At the r²SCAN+rVV10 level, CrN (I4/mmm, no. 139) (uniaxial ε_[001] = +2%, ε_⊥ = 0) shows a largest single-site spin moment (m_max) of 2.570 μB. When unstrained CrN (NaCl type) is measured, the ordered moment is 2.4 μB (for Cr, low temperature, neutron diffraction).
According to GFN1-xTB (tight binding), Sn2GeSi5 (Cmm2, no. 35) has an elastic Debye temperature θ_D of 326.7 K.
At the MACE-MPA-0 (machine-learned potential) level, HgSb3 (Pm-3m, no. 221) shows a volume of 26.9 Å3/atom.
At the PET-OMat-S (machine-learned potential) level, SnSi4 (R-3m) (+2.4% biaxial strain in the (10-10) plane) shows a strain energy per atom of 12.30 meV/atom and a mean in-plane normal stress in the tension-positive convention of 3.419 GPa.